1. non-crystalline InGaZnO4 formed by cooling at 270 kelvin per picosecond, mean spectrum of 8 random O atoms, pristine, quenched model 8, 1 eV broadening, energies calibrated against the measured ZnO peak: r²SCAN with a full core hole (remark: not checked against measurements; a learned potential made the glass) O K-edge absorption cross section at the 1st of 2 peaks 0.96 Mb, absolute height of the 2nd of 2 peaks in the oxygen K-edge absorption spectrum 0.78 Mb
2. amorphous Ga-Zn oxide (Ga:Zn = 5:1), O atom (neighbours Ga at 1.84 Å (which has 4 O), Ga at 1.87 Å (4 O), Ga at 1.97 Å (5 O); 3.14 Å from the defect) at an O vacancy (charge +2; the missing O was bonded to 3 Ga; nearest metals Ga at 1.5 Å, Ga at 2.0 Å, Ga at 2.8 Å, Ga at 3.0 Å and Ga at 3.4 Å), 1 eV broadening, energy scale calibrated to ZnO's measured peak: r²SCAN with half a core hole (remark: not checked against measurements; a learned potential made the glass) O K-edge absorption cross section at the 1st of 2 peaks 1.15 Mb, absolute height of the 2nd of 2 peaks in the oxygen K-edge absorption spectrum 1.06 Mb
3. amorphous In-Ga oxide (In:Ga = 3:1), O atom (neighbours Ga at 1.82 Å (which has 4 O), In at 2.23 Å (5 O), In at 2.24 Å (5 O)), defect-free, quenched sample 3, 1 eV broadening, energy scale calibrated to ZnO's measured peak: LAK with a full core hole on r²SCAN geometries (remark: not checked against measurements; a learned potential made the glass) O K-edge absorption cross section at the 1st of 3 peaks 0.99 Mb, absolute height of the 2nd of 3 peaks in the oxygen K-edge absorption spectrum 0.85 Mb, peak absorption cross section σ_peak at the oxygen K edge (3rd peak out of 3) 0.36 Mb
4. amorphous oxide of In and Zn in the atomic ratio 1:2, O atom (neighbours Zn at 1.97 Å (which has 4 O), Zn at 2.07 Å (5 O), In at 2.08 Å (5 O), In at 2.29 Å (5 O); 2.93 Å from the defect) at an O vacancy (charge 0; the missing O was bonded to 1 In and 3 Zn; nearest metals Zn at 1.7 Å, Zn at 1.8 Å, In at 2.2 Å, Zn at 2.7 Å and In at 3.0 Å), spectral broadening 1 eV, measured ZnO peak used as the energy calibration standard: r²SCAN with a full core hole (remark: not checked against measurements; a learned potential made the glass; it may ionize in a larger cell; includes a lasting rearrangement of the glass) O K-edge absorption cross section at the 1st of 2 peaks 0.60 Mb, absolute height of the 2nd of 2 peaks in the oxygen K-edge absorption spectrum 0.89 Mb
5. amorphous In-Ga-Zn-O (In:Ga:Zn = 2:3:1), O atom (neighbours Ga at 1.89 Å (which has 5 O), Zn at 2.12 Å (5 O), In at 2.24 Å (6 O), In at 2.33 Å (6 O)), pristine, quenched model 3, 1 eV broadening, energies calibrated against the measured ZnO peak: r²SCAN with a full core hole (remark: not checked against measurements; a learned potential made the glass) O K-edge absorption cross section at the 1st of 2 peaks 1.07 Mb, absolute height of the 2nd of 2 peaks in the oxygen K-edge absorption spectrum 1.01 Mb
6. amorphous oxide of In and Zn in the atomic ratio 2:1, O atom (neighbours Zn at 2.05 Å (which has 5 O), In at 2.07 Å (5 O), In at 2.20 Å (5 O), In at 2.38 Å (6 O); 3.78 Å from the defect) at an O vacancy (charge 0; the missing O was bonded to 3 In and 1 Zn; nearest metals Zn at 1.8 Å, In at 1.8 Å, In at 2.5 Å, In at 2.7 Å and Zn at 3.8 Å), spectral broadening 1 eV, measured ZnO peak used as the energy calibration standard: LAK with a full core hole on r²SCAN geometries (remark: not checked against measurements; a learned potential made the glass) O K-edge absorption cross section at the 1st of 2 peaks 0.94 Mb, absolute height of the 2nd of 2 peaks in the oxygen K-edge absorption spectrum 0.70 Mb
7. amorphous oxide of In and Zn in the atomic ratio 1:1, O atom (of a hydroxyl; neighbours Zn at 1.98 Å (which has 4 O), In at 2.15 Å (5 O), Zn at 2.20 Å (4 O); H at 1.004 Å; 1.0 Å from the defect) at interstitial H (charge +1; as a hydroxyl; nearest metals Zn at 2.5 Å, Zn at 2.5 Å, In at 2.6 Å, Zn at 2.9 Å and Zn at 2.9 Å), spectral broadening 1 eV, measured ZnO peak used as the energy calibration standard: r²SCAN with half a core hole (remark: not checked against measurements; a learned potential made the glass) O K-edge absorption cross section at the 1st of 2 peaks 0.72 Mb, absolute height of the 2nd of 2 peaks in the oxygen K-edge absorption spectrum 1.42 Mb
8. amorphous oxide of Ga and Zn in the atomic ratio 1:1, O atom (neighbours Ga at 1.89 Å (which has 4 O), Ga at 1.90 Å (4 O), Zn at 2.14 Å (4 O), Zn at 2.28 Å (5 O)), pristine, quenched model 4, 1 eV broadening, energies calibrated against the measured ZnO peak: LAK with a full core hole on r²SCAN geometries (remark: not checked against measurements; a learned potential made the glass) O K-edge absorption cross section at the 1st of 2 peaks 1.53 Mb, absolute height of the 2nd of 2 peaks in the oxygen K-edge absorption spectrum 0.93 Mb